{"compound": "P3PbSbSn2Zn", "space_group": "P1", "method": "r²SCAN", "D_calc [g/cc]": 5.480, "⟨d_NN⟩ [Å]": 2.537, "lattice parameter a [Å]": 6.008, "lattice parameter b [Å]": 6.191, "lattice parameter c [Å]": 6.886, "⟨d_NN⟩ (Pb site, 4-fold coordination) [Å]": 2.882}
{"compound": "AuCuMgZn", "space_group": "F-43m", "system": "on the lattice of AuAgCuZn", "method": "r²SCAN", "⟨d_NN⟩ [Å]": 2.686, "⟨d_NN⟩ (Mg site, 8-fold coordination) [Å]": 2.686}
{"compound": "B2Ba2CaO2Se4", "space_group": "P-1", "method": "SevenNet-0+D3(BJ) (machine-learned potential)", "modulus of rigidity (Hill average) [GPa]": 16.09, "Young's modulus E in the Hill approximation [GPa]": 41.51, "Poisson's ratio (Hill)": 0.289, "aggregate compressional wave velocity V_P [km/s]": 3.453, "S-wave velocity of the polycrystalline material [km/s]": 1.879, "Debye temperature Θ_D from the average sound velocity [K]": 220.5}
{"compound": "CaMgSe2", "space_group": "Cmcm", "method": "GGA-PBEsol", "static dielectric constant": 23.6}